Fe7ZnC in I-4m2 by r2SCAN -> formation energy from the elements 0.07 eV per atom